PBE0-D3(BJ)//ωB97X-D3(BJ) run on gas-phase dissociative ionization e⁻ + W(vinyl)Cl5 → W(vinyl)Cl4 + Cl⁺ + 2 e⁻ (remark: not checked against measurements) finished: thermochemical onset at 0 K = 14.91 eV
CCSD(T)//ωB97X-D3(BJ) run on gas-phase dissociative electron attachment e⁻ + WO(OMe) → WO + OCH3⁻ (remark: not checked against measurements; a ground state's spin is unsure) finished: thermochemical onset at 0 K = 2.79 eV
ωB97M-V with measured sublimation enthalpies run on reaction Mo(N(CH3)2)4(g) → Mo(s) + 4 CH3NCH2(g) + 2 H2(g) (remark: this method missed its lab check) finished: heat of reaction at 298 K (ΔH) = 1.88 eV
DFT-LDA run on YAlO3 ilmenite, no external stress (remark: not checked against measurements; the ilmenite-type cell's phonons weren't tested) finished: energy relative to perovskite = 981.7 meV per formula unit
transition-state theory on rev-vdW-DF2//r2SCAN+rVV10 run on amorphous Si3N4 with 4.3 F and 4.3 NH per nm², reaction RuO4 → RuO4* (with its Ru=O added across a bond of the surface's Si, which opens), 1.16 nm² cell, gas at 10 Pa (remark: this method missed its lab check on sticking probabilities; its edge-sharing tetrahedra may be unusually reactive; one patch of a glass that a learned potential made; the product can fall back, so it assumes a further step that takes 1 s; the slab has a lower form; with estimated vibrations) finished: log10 of the net rate per site in s⁻¹ at 150 °C, ignoring competing reactions = -13.3, log10 of the net rate per site in s⁻¹ at 250 °C, ignoring competing reactions = -13.3, log10 of the net rate per site in s⁻¹ at 350 °C, ignoring competing reactions = -13.3, log10 of the net rate per site in s⁻¹ at 450 °C, ignoring competing reactions = -13.2
DFT (PBEsol) run on rutile TiO2/SnO2 (001) superlattice, 7 and 1 cation planes in turn, stress-free, space group Pmna, the ideal rutile cell's axes a ≤ b, single domain at 0 K and fixed strain (remark: the same calculation in r2SCAN+rVV10 missed its lab check; undoped rutile TiO2 comes out much too soft) finished: smallest principal component of the static permittivity tensor = 158, principal static dielectric constant ε_2 (ε_1 ≤ ε_2 ≤ ε_3) = 243, maximum static dielectric eigenvalue ε_max = 264
optB88-vdW//rev-vdW-DF2 run on formation of adsorbed cyclopentadiene and H* from cyclo[CH2CH2CHCHCH]* on Cu(111) (remark: the same calculation in rev-vdW-DF2 missed its lab check) finished: activation energy from the adsorbed reactant = 0.66 eV
HSE06 on r2SCAN geometries run on InGaZnO4 (amorphous), O atom (bonded to 1 In and 2 Ga; to 1 In, 1 Ga and 1 Zn without the defect; 2.82 Å from the defect) at interstitial H (charge -1; as H on metal; nearest metals Zn at 1.7 Å, In at 2.1 Å, Zn at 2.9 Å, Ga at 3.0 Å and In at 3.2 Å) (remark: such values missed their lab check; a learned potential made the glass; usually not the lowest form at this charge; includes a lasting rearrangement of the glass) finished: ¹⁷O quadrupolar coupling constant C_Q = 4.45 MHz